First-principles data

An O atom (of a hydroxyl; neighbours Ga at 1.92 Å (which has 4 O), Zn at 1.96 Å (4 O), Zn at 2.39 Å (5 O); H at 0.974 Å; 0.97 Å from the defect) at interstitial H (charge +1; as a hydroxyl; nearest metals Zn at 2.3 Å, Ga at 2.4 Å, Zn at 2.8 Å, Zn at 2.9 Å and Zn at 3.1 Å) in low-density non-crystalline InGaZnO4 (mass density 5.53 g/cm³) was studied in LAK ΔSCF on r2SCAN geometries (remark: a learned potential made the glass; without the cell's charged background, about 0.2 eV higher per unit of positive charge), where its ΔBE(O 1s) relative to the O mean in the defect-free film equals 2.21 eV.